Calculated properties

r2SCAN run on Rb2NaLiZn2O4 [Cm, #8] finished: cell parameter a = 12.06 Å, lattice constant b = 3.438 Å, c-axis length = 8.643 Å, ρ = 4.353 g cm⁻³, average nearest-neighbor distance = 2.157 Å, lattice angle β of the conventional cell = 122.6 degrees
HSE06 run on Ta2SiC [R-3m] (remark: without LO-TO splitting) finished: highest-frequency Γ mode without LO–TO splitting = 718 cm-1
WC run on LiTlZrF6 [P312] finished: theoretical VBM–CBM gap = 5.52 eV
r2SCAN run on CsRbAgSb [Ama2, #40] finished: atomic volume = 40.5 Å³ per atom